DFT results

r²SCAN predicts that ordered AlP0.5As0.5 (space group P3m1) has a cell volume per atom of 21.6 Å³/atom.

GGA-PBEsol predicts that epsilon-TaN (space group P-62m) (+0.8% (0001) biaxial strain) has a frequency of the lowest Γ-point optical mode (negative values denote imaginary frequencies) of 146.6 1/cm.

MACE-MPA-0 (machine-learned potential) predicts that 15R-SiC (+1.6% (11-20) biaxial strain) has a strain-induced change in total energy of 8.544 meV per atom and an average in-plane normal stress (+ tensile, − compressive) of 7.947 GPa.

HSE12s gives K2NaLiSSe (space group Pmm2) (ε_biax = +1% in the (100) plane, all other strains zero) a theoretical smallest direct gap of 3.439 eV.